DFT results

| compound | symmetry | case | theory | remark | bulk modulus B$_{0}$ [GPa] | expt. |
|---|---|---|---|---|---|---|
| Mg2CdZnO4 | Pm | - | MACE-MPA-0+D3(BJ) (machine-learned potential) | - | 112 | - |
| hexagonal CuTaSi | P6$_{3}$/mmc, #194 | - | PBEsol | - | 203 | - |
| tetragonal AgCo$_{2}$Zr$_{2}$ | P4/mbm, #127 | - | PBEsol | - | 154 | - |
| orthorhombic CuBaO$_{2}$ | Cmmm, #65 | - | PBEsol | - | 103 | CuBaO2 (Im-3m): bulk modulus = 114 GPa |
| orthorhombic ordered TiGa$_{0.75}$Al$_{0.25}$ | Pmm2, #25 | on the lattice of Zr4Ga3Al | r2SCAN | - | 49 | - |
| rhombohedral IrKTe$_{2}$ | R$\bar{3}$m, #166 | - | PBEsol | - | 48 | - |
| hexagonal NiPdCo$_{4}$ | P$\bar{6}$m2, #187 | - | MACE-MPA-0 (machine-learned potential) | - | 191 | - |
| cubic FeRhMnHf | F$\bar{4}$3m, #216 | - | PBEsol | doubtful: the cell is unstable against strain in DFT | 193 | - |
| rhombohedral TlLi$_{2}$AsI$_{6}$ | R$\bar{3}$, #148 | - | PBEsol | - | 13 | - |
| orthorhombic InV$_{2}$ | Cmcm, #63 | - | LDA | - | 164 | - |
| hexagonal SrBa$_{2}$Cl$_{6}$ | P$\bar{6}$2m, #189 | - | r2SCAN | - | 39 | - |
| D1a Ni$_{4}$W | - | - | HSE06 | - | 257 | - |
| trigonal PdCo$_{4}$Fe | P3m1, #156 | - | PET-OMat-S (machine-learned potential) | - | 137 | - |
| NiAs-type TiS | - | - | LDA | - | 166 | - |
| trigonal KCsGe$_{2}$As$_{2}$ | P3m1, #156 | - | r2SCAN | - | 34 | - |
| monoclinic Cr$_{6}$C$_{5}$ | C2/m, #12 | - | PBEsol | - | 241 | - |
| rhombohedral Hg$_{3}$S$_{2}$Se | R3m, #160 | - | PBEsol | - | 57 | - |
| tetragonal Zn$_{2}$Ni$_{4}$HfGe | P4/mmm, #123 | - | HSE06 | - | 161 | - |
| tetragonal NiCu$_{2}$Ir | I4/mmm, #139 | - | PET-OMat-S (machine-learned potential) | - | 192 | - |
| cubic CdIr$_{2}$Sc | Fm$\bar{3}$m, #225 | - | PET-OMat-S (machine-learned potential) | - | 159 | - |
| orthorhombic Ga$_{4}$Ni$_{2}$HfLu | Amm2, #38 | - | MACE-MPA-0 (machine-learned potential) | - | 117 | - |
| rhombohedral Sb$_{2}$Se$_{2}$Te | R3m, #160 | - | rVV10 | - | 38 | - |
| rhombohedral SrBaPCl | R3m, #160 | - | r2SCAN | - | 32 | - |
| CaMgZnSi2 | I-4m2 | on the lattice of CaAgZnSi2 | PBEsol | - | 84 | - |
| orthorhombic Hf$_{2}$ZrS | Cmcm, #63 | - | PBEsol | - | 137 | - |
| trigonal AlGa$_{5}$P$_{3}$As$_{3}$ | P3m1, #156 | - | PET-OMAD-S (machine-learned potential) | - | 72 | - |
| tetragonal Zn$_{5}$Pd$_{4}$ | I4/mmm, #139 | - | PET-OMat-S (machine-learned potential) | - | 117 | - |
| rhombohedral Ni$_{2}$IrSi$_{4}$ | R$\bar{3}$m, #166 | - | r2SCAN | - | 177 | - |
| Hf2Cu2GeSiSb2 | P-4m2 | - | PBEsol | - | 116 | - |
| tetragonal AgRhMg$_{5}$ | P4/mmm, #123 | - | PET-OMAD-S (machine-learned potential) | - | 56 | - |
| rhombohedral Bi$_{2}$ZnTe | R3m, #160 | - | PET-OMAD-S+D3(BJ) (machine-learned potential) | - | 40 | - |
| CsCuF6 | R-3 | - | PBEsol | - | 14 | - |